{"formula": "orthorhombic AlZn₂Rh₃", "sg": "Cmmm, no. 65", "xc": "PET-OMAD-S (machine-learned potential)", "minimum optical phonon frequency ω_min at the Γ point (imaginary modes negative) [cm⁻¹]": 85.87}
{"formula": "monoclinic Co₆Ru₃InMg₂C₃", "sg": "C2/m, no. 12", "xc": "PBEsol+DMFT", "largest long-lived d-shell local moment in the paramagnetic state [μB]": 0.523, "largest equal-time local magnetic moment of any d shell [μB]": 1.483, "quasi-particle mass in units of the bare band mass": 1.922}